First-principles data

With PBEsol ΔSCF on r²SCAN geometries, we obtain for an O atom (bonded to 3 Al at 1.79 to 1.82 Å; 3.5 Å into the amorphous Al2O3 from the electrode's outer plane) in a stack of amorphous Al<sub>2</sub>O<sub>3</sub> sandwiched between two W(110) electrodes (remark: atoms' shifts narrowly missed their lab check; one small model of the interface; the stack has a lower, rebuilt form; the shift's zero is unsure by a few tenths of an eV) an O 1s peak shift toward higher binding energy from the average position in a-Al<sub>2</sub>O<sub>3</sub> at 3 to 5.5 Å from the metal surface of -0.56 eV, an initial-state term of ΔE<sub>B</sub>(O 1s) relative to the mean E<sub>B</sub> at 3–5.5 Å from the metal in the a-Al<sub>2</sub>O<sub>3</sub> of -0.52 eV and an electronic relaxation contribution to the O 1s BE shift vs. the average over oxygen atoms 3 to 5.5 Å from the metal in amorphous Al<sub>2</sub>O<sub>3</sub> of -0.04 eV.

With DD-PBE0, we obtain for F interstitial in low-density amorphous InGaZnO<sub>4</sub> (5.24 g/cm³) (site where it relaxes to a fluoride ion in the -1 charge state, F coordinated to Zn (1.96 Å) and In (2.17 Å), Fermi level at the CBM, relative to ½F<sub>2</sub>) (remark: a learned potential made the glass; not checked against measurements; one site in one model) an energy of formation for charge state -1 of -3.91 eV.

With r²SCAN+rVV10, we obtain for the band of the symmetric N-H stretch of NH2 bonded to N and Ru (one mode per cell) at the reacting site after the step N2H4 → NHNH2* + H* (N2H4 dissociates at a bond to H) on clean (0001) surface of ruthenium (slab model with a cell area of 1.0 nm²) (remark: not checked against measurements; the product may have lower forms) an out-of-plane IR intensity per cell of 0.1 km/mol.

Calculations on the gas-phase reaction InF2Cl → InF2 + Cl with a collision-limit estimate on r²SCAN-D4//PBE0-D3(BJ) (remark: not checked against measurements) yield a common logarithm of an upper bound on the high-pressure-limit rate constant in s⁻¹ at 200 °C of -21.5, a common logarithm of an upper bound on the high-pressure-limit rate constant in s⁻¹ at 300 °C of -14.9 and a common logarithm of an upper bound on the high-pressure-limit rate constant in s⁻¹ at 400 °C of -10.2.

Calculations on the reaction [C5H13O2Si]* + Ru(dmbd)(CO)3 → [C5H13O2Si]Ru(dmbd)(CO)2* + CO (Ru(dmbd)(CO)3 = tricarbonyl(2,3-dimethylbutadiene)ruthenium) at a full inhibitor layer of trimethoxy(propyl)silane (bound by Si(nPr)(OMe)3 + H* → SiC5H13O2* + CH4O; 2.8 per nm²), less one molecule per cell, on a-SiO<sub>2</sub> with a surface OH coverage of 4.1 per nm² (1.45 nm² supercell, gas pressure 10 Pa) with transition-state theory on ωB97M-V//r²SCAN+rVV10 (remark: not checked against measurements; an unconfirmed saddle; one patch of a glass that a learned potential made; the slab has a lower form; with estimated vibrations) yield a log10 of the net rate per site in s⁻¹ at 150 °C, for this reaction in the absence of competing ones of -17.0, a log10 of the net rate per site in s⁻¹ at 250 °C, for this reaction in the absence of competing ones of -14.5 and a log10 of the net rate per site in s⁻¹ at 350 °C, for this reaction in the absence of competing ones of -12.7.

With RPBE//rev-vdW-DF2, we obtain for Co adatoms on Co(0001) (periodic surface cell of 0.85 square nanometres) (remark: not checked against measurements) an average formation energy per adsorbate at a coverage of 1.2 nm⁻², relative to bulk Co of 0.94 eV and an average formation energy per adsorbate at a coverage of 18.8 nm⁻², relative to bulk Co of 0.02 eV.

Calculations on an O atom (bonded to 1 In, 2 Ga and 1 Zn at 1.90 to 2.29 Å) in amorphous 3:2:1 indium-gallium-zinc oxide (pristine, quenched model 1) with LAK on r²SCAN geometries (remark: such values missed their lab check; a learned potential made the glass) yield a ¹⁷O quadrupole coupling constant (C_Q) of 2.84 MHz.

Calculations on the reaction Si<sub>3</sub>H<sub>8</sub>* → SiH<sub>3</sub>SiH<sub>2</sub>* + SiH<sub>3</sub>* on Ru/Si-terminated CsCl-type RuSi(110) with harmonic transition-state theory on rev-vdW-DF2 (remark: this method missed its lab check on barriers; an adsorbate has partly split; the barrier may be too low, as DFT didn't follow the whole path; it probably has a faster way to split) yield a 200 °C forward rate constant, log10(k/s⁻¹) of 1.3, a 300 °C forward rate constant, log10(k/s⁻¹) of 3.5 and a 400 °C forward rate constant, log10(k/s⁻¹) of 5.0.

With ωB97M-V//PBE0-D3(BJ), we obtain for the gas-phase reaction SbCl2(NEtMe) → SbCl2 + NEtMe (remark: not checked against measurements) a bond dissociation enthalpy (BDE) at 298 K of 230.4 kJ mol⁻¹, a Gibbs free energy of reaction at 298 K and 1 bar of 174 kJ mol⁻¹, a Gibbs free energy of reaction at 500 K and 1 bar of 135 kJ mol⁻¹ and a Gibbs free energy of reaction at 700 K and 1 bar of 97 kJ mol⁻¹.

With RPBE on r²SCAN+rVV10 geometries, we obtain for one W atom on a perfect, vacancy-free 1H-MoSe<sub>2</sub> ML sheet (freestanding) (remark: the same calculation in r2SCAN+rVV10 missed its lab check; a lower state that displaces an atom of the sheet isn't counted) an E<sub>bind</sub> at the most favourable binding site, free-atom reference, positive when bound of 2.36 eV.

With HSE06-D3(BJ) on r²SCAN+rVV10 geometries, we obtain for a stack of two oppositely oriented PtSe<sub>2</sub> monolayers halfway between the AbC AcB and AbC BaC arrangements (stacking sequence read from the bottom up, capital letters denote anions) (remark: not checked against measurements; sensitive to the layer spacing, which this method didn't relax) a ΔE vs. AbC AcB stacking of 45.44 meV per unit cell.

With r²SCAN+rVV10, we obtain for one CO2 molecule in amorphous C<sub>96</sub>H<sub>54</sub> (a-C:H, [H] = 36 at.%) (at the bottleneck of a single glass model, 21-ring of C atoms, centered 1.52 Å from the nearest atom of the undeformed glass, closest gas–glass pair O–H at 1.83 Å) (remark: the glass is a bond-switching model; for the intact gas, which may also react with the glass) a diffusion jump length λ of 5.6 angstrom, a Δr<sub>max</sub> of the glass atoms (initial to final state of the jump) of 0.6 angstrom, a barrier height of that single hop above the higher of its two minima, at coarser numerical settings of 0.27 eV and a barrier height of that single hop above the lower of its two minima, at coarser numerical settings of 1.93 eV.